| formula | system | functional | remark | result |
|---|---|---|---|---|
| the gas-phase abstraction Sb(N(CH3)2)3 + H → Sb(CH3NCH2)(N(CH3)2)2 + H2 | - | transition-state theory with Eckart tunneling on ωB97M-V//ωB97X-D3(BJ) | - | log₁₀ reaction probability per collision (100 °C, high-pressure limit) -3.4; log₁₀ reaction probability per collision (200 °C, high-pressure limit) -3.1; log₁₀ reaction probability per collision (300 °C, high-pressure limit) -2.9; log₁₀ reaction probability per collision (400 °C, high-pressure limit) -2.7 |
| H2 adsorbed on Al-terminated Al3Ta(110) precovered with 2.9 I per nm² | 1.4 nm² cell | r2SCAN+rVV10//rev-vdW-DF2 | the same calculation in rev-vdW-DF2 missed its lab check on clean surfaces | adsorption energy, with more negative values meaning stronger binding -0.05 eV; adsorption energy penalty vs. the clean surface (positive = weaker binding) 0.00 eV |
| monoclinic zirconium(IV) oxide | Nb atom occupying a Zr lattice site (NbZr), charge -1, spin 1, about C1 symmetry, nucleus: Zr with 7 O at 2.05 to 2.29 Å, 3.43 Å from the atom with the most spin | DD-PBE0 on HSE06 geometries | hardly checked against measurements for such a metal; the isotropic part lacks core polarization | anisotropic component (A∥ − A_iso)/2 of the ⁹¹Zr hyperfine tensor 0.17 MHz |
| F_O in a-InGaZnO4 (cooling rate 3 K/ps) | at an O site originally bonded to Ga at 1.85 Å, Zn at 1.97 Å, Zn at 2.14 Å, In at 2.21 Å | hybrid DFT (HSE06) | a learned potential made the glass; not checked against measurements; one site in one model | Fermi level, counted upwards from the conduction band minimum, at which the ion takes two electrons and parts into a neutral O vacancy and a distant ion (charge +1) 0.72 eV |